Formula  Symmetry  Case  Functional  Remark  Result
(101)-oriented alpha-cristobalite SiO2 with 4.9 Q3 Si-OH surface sites per nm²  -  band of the antisymmetric N-C stretch of CH3 bonded to N (mixed with the rock of CH3 bonded to N; bend of OH bonded to Si; the lower in wavenumber of 2 such; one mode per cell) at the reacting site after the step O-H* + HfCp(NMe2)3 → O-Hf(C5H5)(NMe2)2* + HNMe2, 1.6 nm² cell  r2SCAN+rVV10  such values missed their lab check in r2SCAN+rVV10; the product may have lower forms  harm. freq. 1132 cm^-1
diamond cubic Si  Fd-3m  (Sn_Si–N_i) defect complex, charge 0, Cs symmetry, local vibrational mode: the 2nd highest of 3  PBEsol at r2SCAN's lattice  -  harmonic mode frequency ω (64-site supercell, Brillouin zone sampled at one point) 761 cm^-1